DFT results

When ZrSeS (space group P21/m) is calculated with r²SCAN+rVV10, the field gradient Vzz (Zr) is -1.28 ×10²¹ V/m², the field gradient's asymmetry (Zr) is 0.18, the quadrupole coupling size (Zr) is 5.47 MHz, the highest NQR line (Zr) is 1.63 MHz, the field gradient Vzz (Se) is 1.19 ×10²¹ V/m² and the field gradient's asymmetry (Se) is 0.24.

When Li5NAt2 (space group Immm) is calculated with r2SCAN meta-GGA, the field gradient Vzz (N) is 1.83 ×10²¹ V/m², the field gradient's asymmetry (N) is 0.35, the quadrupole coupling size (N) is 0.902 MHz, the highest NQR line (N) is 0.756 MHz, the field gradient Vzz (At) is 11.5 ×10²¹ V/m² and the field gradient's asymmetry (At) is 0.90.

When C15H13ClNO2PSe (space group P-1) is calculated with r²SCAN+rVV10, the field gradient Vzz (P) is 7.08 ×10²¹ V/m², the field gradient's asymmetry (P) is 0.87, the field gradient Vzz (N) is -8.10 ×10²¹ V/m², the field gradient's asymmetry (N) is 0.11, the quadrupole coupling size (N) is 4.00 MHz and the highest NQR line (N) is 3.11 MHz.

We ran r2SCAN meta-GGA on ScSO5H (space group C2/c) and found that its field gradient Vzz (Sc) is -4.44 ×10²¹ V/m², its field gradient's asymmetry (Sc) is 0.26, its quadrupole coupling size (Sc) is 23.6 MHz, its highest NQR line (Sc) is 5.03 MHz, its field gradient Vzz (H) is 4.20 ×10²¹ V/m² and its field gradient's asymmetry (H) is 0.07.